Computed values

ordered Ga0.25Al0.75Sb (I-42m), Sn substitutional on Sb, 1 in 20
functional: MS1
remark: doubtful: it includes the strain energy of another functional's geometry
substitution energy: 1.16 eV

Ta2Mo3 (R-3m)
functional: DFT (r2SCAN)
formation energy from the elements: -0.19 eV/atom

UPTe (I4/mmm), As substitutional on P, 1 in 10
functional: DFT (r2SCAN)
D(E) averaged from about 0.4 eV below to about 0.4 eV above EF: 0.773 states/eV per atom
degree of spin polarisation around EF: 65.98 %
net magnetic moment of the simulation cell (spin only): 19.33 μ_B
largest on-site spin moment: 2.037 μ_B

YbPb3 (111) surface (Pm-3m), 8.3 Å film
functional: HISS+SOC
remark: doubtful: it includes the strain energy of another functional's geometry
E_surf: 0.44 J m-2

LiCu2TaSe4 (P-42m), As substitutional on Se, 1 in 16
functional: DFT (r2SCAN)
a-axis lattice constant: 5.666 Å
unit cell dimension c: 6.249 Å
mean dopant–neighbour distance over the 4 closest atoms: 2.495 Å
atomic volume change ΔΩ/Ω0: 0.162 %

Ni3GeSi2 (P21/m), (100) surface, 11.4 Å film
functional: DFT (PBEsol)
work function φ: 4.79 eV

beta′-MoO3, Al substitutional on Mo (site 2 of 2), 1 in 8
functional: AM05
net magnetic moment of the simulation cell (spin only): 3 μ_B
largest on-site spin moment: 0.894 μ_B

YMnC2 (P63/mmc)
functional: DFT (r2SCAN)
magnetic moment per atom: 0.63 μB/atom

CsHO (100) surface (Pnma), 8.8 Å film
functional: DFT (PBEsol)
EA: 0.81 eV

BaRhGe3 (I4mm)
functional: MACE-MPA-0 (machine-learned potential)
volume per atom: 21.9 Å^3/atom

Sr3Pd2As3 (Cmcm)
functional: DFT (PBEsol)
remark: without LO-TO splitting
maximum zone-center phonon frequency (no LO-TO splitting): 239 cm^-1

BaCaPb (Pnma)
functional: DFT (r2SCAN)
a-axis lattice constant: 8.945 Å
cell parameter along the b axis: 5.362 Å
unit cell dimension c: 9.729 Å

Fe3Al2Si3 (P-1), Hg substitutional on Al (15-fold site), 1 in 8
functional: DFT (r2SCAN)
theoretical HOMO-LUMO gap: 0.000 eV

t-ZrO2, Pt substitutional on Zr, 1 in 16
functional: AM05
remark: doubtful: it includes the strain energy of another functional's geometry
substitution energy: 9.95 eV

BaPt4Al4 (I4/m), (101) surface, 8.2 Å film
functional: r2SCAN+SOC
theoretical band-gap energy: 0.00 eV

La2Y2BiSb (Imma)
functional: HISS
volume per atom: 31.9 Å^3/atom

BeP2 (100) surface (P21/c), 7.9 Å film
functional: HSE12s
valence band maximum below the vacuum level: 5.57 eV

chalcopyrite CuInS2 (I-42d), Te substitutional on In, 1 in 8
functional: hybrid DFT (HSE06)
remark: doubtful: the run may have ended in a false, metastable or unconverged electronic or spin state
theoretical largest energy gap near the Fermi level: 0.603 eV
theoretical HOMO-LUMO gap: 0.000 eV
net magnetic moment of the simulation cell (spin only): 0.000 μ_B
largest on-site spin moment: 0.000 μ_B
experiment: undoped CuInS2 (chalcopyrite, I-42d): band gap = 1.5 eV (298 K)

HfTiAsP (P-6m2), Sc substituting for Hf, 1 in 8
functional: SG4
remark: doubtful: it includes the strain energy of another functional's geometry
substitution energy: -0.23 eV

ScInBiO2 (I4mm)
functional: hybrid DFT (HSE06)
theoretical band-gap energy: 0.00 eV

CsCuCdSe2 (Cmme)
functional: hybrid DFT (HSE06)
volume per atom: 30.9 Å^3/atom

LiNbO2 (P63/mmc), Pb substituting for Nb, 1 in 8
functional: DSH
remark: doubtful
theoretical largest energy gap near the Fermi level: 0.520 eV

CaMg2P2O8 (P-3)
functional: MACE-MPA-0 (machine-learned potential)
modulus of rigidity (Hill average): 31.05 GPa
Hill-averaged Young's modulus: 82.32 GPa
C11: 128.6 GPa
C12: 54.08 GPa
C13: 55.45 GPa
C33: 121.5 GPa

BaMg2Bi2 (101) surface (I4/mmm), 17.6 Å film
functional: mBEEF
valence band maximum below the vacuum level: 4.51 eV

BaMg (P4/mmm)
functional: PET-OMat-S (machine-learned potential)
formation energy from the elements: -0.05 eV/atom

MoP (P3m1), W substitutional on Mo, 1 in 18
functional: DFT (r2SCAN)
substitution energy: 0.53 eV

Ru2PtAl3 (Cmmm), (010) surface, 12.6 Å film
functional: PET-OMat-S (machine-learned potential)
E_surf: 2.24 J m-2

Sc3Ga (Pm-3m)
functional: DFT (r2SCAN)
D(E) averaged from about 0.2 eV below to about 0.2 eV above EF: 1.669 states/eV per atom
average band velocity magnitude at EF: 2.003 10⁵ m/s

La3Te2S (10-10) surface (P-3m1), 11.2 Å film
functional: HSE12s
work function φ: 3.22 eV

Nb2RuTe4 (110) surface (C2/m), 10.6 Å film
functional: r2SCAN+SOC
work function φ: 4.68 eV

La2OSe2 (Ibam)
functional: DFT (PBEsol)
a-axis lattice constant: 6.464 Å
cell parameter along the b axis: 12.10 Å
unit cell dimension c: 6.010 Å

MgTi (P4/nmm)
functional: PBEsol+DMFT
largest persistent d-electron local moment in the paramagnet: 0.148 μ_B
maximum instantaneous local moment of a d shell: 1.716 μ_B
quasi-particle mass in units of the bare band mass: 1.211